Simulation summary

tetragonal FeZr2, neutral Fe antisite on the Zr site, 24-site supercell, μ_Fe at the Fe-rich limit by SevenNet-0 (machine-learned potential) => energy of formation 0.7 eV
ordered Sc0.5In0.5N (space group R-3m), neutral vacancy on the Sc sublattice, 28-atom host supercell, chemical potentials taken from the elemental phases by RPBE (remark: doubtful: it includes the strain energy of another functional's geometry) => energy of formation 8.6 eV
Ni3RuSi8 (space group Cmmm), neutral Ni interstitial, 24-atom host supercell, chemical potentials taken from the elemental phases by r2SCAN (remark: doubtful: it includes the strain energy of another functional's geometry) => energy of formation 0.1 eV
C6Si5Sn (space group P3m1), neutral vacancy on the C sublattice (site 2 of 6), 48-atom host supercell, chemical potentials taken from the elemental phases by PET-OMat-S (machine-learned potential) => energy of formation 3.6 eV
CuAu-type copper indium diselenide, neutral vacancy on the Cu sublattice, 32-atom host supercell, chemical potentials taken from the elemental phases by r2SCAN => energy of formation 0.5 eV
InAs (space group P3m1), neutral H interstitial, under +2% of biaxial strain in the (0001) plane, 36-atom cell, In-rich by AM05 (remark: doubtful: it includes the strain energy of another functional's geometry) => energy of formation 1.1 eV
ordered TiSi0.5Ge0.5 (space group Pmmm), neutral vacancy on the Si sublattice, 32-atom host supercell, chemical potentials taken from the elemental phases by PBE => energy of formation 1.8 eV
F4MnNi (space group Cmmm), neutral vacancy on the Mn sublattice, 24-atom host supercell, chemical potentials taken from the elemental phases by PBEsol (remark: doubtful) => energy of formation 2.6 eV
WMoGeSi3 (space group P4mm), neutral Si-on-W antisite, 24-atom cell, from the pure elements by PW91 (remark: doubtful: it includes the strain energy of another functional's geometry) => energy of formation 4.8 eV
Al2GaInO6 (space group Cm), neutral vacancy on the Al sublattice (6-fold site), 30-atom host supercell, chemical potentials taken from the elemental phases by PW91 (remark: doubtful: it includes the strain energy of another functional's geometry) => energy of formation 12.1 eV
In4PAsSb2 (space group R3m), neutral P-on-As antisite, 32-atom cell, from the pure elements by LDA (remark: doubtful: it includes the strain energy of another functional's geometry) => energy of formation 0.2 eV
2H-copper scandium oxide (space group P63/mmc), neutral vacancy on the Cu sublattice, 32-atom host supercell, chemical potentials taken from the elemental phases by MACE-MPA-0+D3(BJ) (machine-learned potential) => energy of formation 1.0 eV